HISS gives Pd<sub>5</sub>Se in C2/m, monoclinic a calculated band gap of 0.00 eV.

HSE06 hybrid DFT predicts that the (11-20) surface of Ti4AuGaC2 in P-6m2 (4.6 Å film) (remark: doubtful: it includes the strain energy of another functional's geometry) has a surface energy of 2.39 J/m².

HSE06 hybrid DFT gives kyanite (Al<sub>2</sub>SiO<sub>5</sub>) a calculated widest gap near the Fermi level of 7.723 eV and a calculated gap between filled and empty levels of 7.723 eV. In the lab, it shows a band gap of 9.4 eV (kyanite, 300 K, normal-incidence specular reflectance).

HSE06 hybrid DFT gives Zr<sub>3</sub>PtPd<sub>2</sub>Al<sub>3</sub> in P31m, trigonal (remark: doubtful: it relaxed to a cell whose proportions differ from the given one's by over 8%) a density of states within about 0.4 eV of the Fermi level of 0.322 states/eV per atom.

DFT (PBEsol) gives a slab cut parallel to the (11-20) plane of Y<sub>2</sub>C (approx. thickness 7 Å, Lu instead of the outermost Y) a work function of 2.93 eV.

HSE06+D3(BJ) predicts that PtSeS in P3m1 (remark: doubtful: it includes the strain energy of another functional's geometry) has an energy of mixing from PtSe2 and PtS2 in the P-3m1 structure of 12.37 meV/atom.

r2SCAN-L predicts that ZrPd<sub>6</sub>Zn in P4/mmm, tetragonal has a density of states within about 0.4 eV of the Fermi level of 0.606 states/eV per atom.

DFT (PBEsol) predicts that a neutral antimony antisite on the calcium site (Sb<sub>Ca</sub>) in CaScSb in I4/mmm, tetragonal (30-atom host supercell) has a mean outward shift of the defect site's first shell of neighbours of 0.075 Å and a largest shift of a host atom of 0.183 Å.

DFT (PBEsol) predicts that Ti<sub>4</sub>Nb<sub>4</sub>Mo<sub>4</sub>Co<sub>3</sub>Cu in P-43m, cubic has a density of states within about 0.4 eV of the Fermi level of 0.811 states/eV per atom, a highest zone-centre vibration of the computed cell of 299.1 cm⁻¹ and an energy of mixing from TiNbMoCo and TiNbMoCu in the F-43m structure of 10.10 meV/atom.

DFT (PBEsol) predicts that a (10-10)-oriented surface of Ca<sub>3</sub>PdGa<sub>3</sub>Ge<sub>2</sub> in P-62m, hexagonal (6.0-Å-thick slab) has a density of states within about 0.2 eV of the Fermi level of 0.885 states/eV per atom.

DFT (PBEsol) gives LaY<sub>3</sub>Hf<sub>3</sub>ZrO<sub>14</sub> in R-3m, rhombohedral (remark: doubtful) a hole mass (harmonic mean over directions) of 0.769 m_e.

EV93 gives a sheet of AsSeCl in C2/m (2 layers) a hole mass (harmonic mean over directions) of 0.799 m_e.

PET-OMat-S (machine-learned potential) predicts that copper on the titanium site (Cu<sub>Ti</sub>) in Ti<sub>2</sub>GaC MAX phase (1 out of 16) has a substitution energy of 3.07 eV.

DFT-LDA gives AgGa<sub>7</sub> in Fm-3m, cubic (remark: doubtful) a density of states within about 0.4 eV of the Fermi level of 0.407 states/eV per atom.

HSE06 hybrid DFT predicts that a slab cut parallel to the (110) plane of Ti<sub>6</sub>C<sub>5</sub> (slab thickness of about 9 Å) has a work function of 2.59 eV.

DFT-LDA gives a neutral Sn interstitial in Ag4GaSn in C2/m (24-atom cell) a density of states within about 0.4 eV of the Fermi level of 0.286 states/eV per atom.